| formula | case | theory | remark | valence band edge of MoSe2 relative to the vacuum below the polar layer [eV] | conduction band offset (MoSe2's edge minus the polar layer's) [eV] | conduction band edge of MoSe2 relative to the vacuum below the polar layer [eV] |
|---|---|---|---|---|---|---|
| single-layer MoSe2 stacked on polar single-layer CuBiP2Se6 | 2×2 overlayer on a 1×1 polar substrate strained to fit, Cu side up, substrate P↑ (toward MoSe2) | HSE06 on r2SCAN+rVV10 geometries | not checked against measurements | -6.018 | 0.001 | -4.091 |